Simulation summary

(101) surface of α-cristobalite SiO2 with 4.9 Q³ silanols per nm², reaction Ga-O-H* + Zr(NMe2)4 → Ga-O-Zr(NMe2)3* + HNMe2 (next cycle's ligand exchange; following O-H* + GaMe3 → O-GaMe2* + CH4 and then O-GaMe2* + H2O → O-GaMe(OH)* + CH4 and then O-GaMe(OH)* + H2O → O-Ga(OH)2* + CH4; the grafted Ga is bonded to one O and one OH of the surface), 1.63 nm² surface cell
functional: r2SCAN+rVV10
remark: includes a rearrangement of the surface; the starting surface has a lower form
zero-point correction to the adsorption energy before reaction: 0.05 eV

(2×1) dimer reconstruction of silicon (100) bearing one chemisorbed hydrogen atom on each dimer atom, reaction Si-H* + Al(iBu)3 → Si-Al(iBu)2* + isobutane (ligand exchange on a hydrogen-ended surface), 1.18 nm² surface cell
functional: r2SCAN+rVV10
zero-point correction to the adsorption energy before reaction: -0.01 eV
zero-point correction to the reaction energy (from the separated reactants to the separated products): 0.11 eV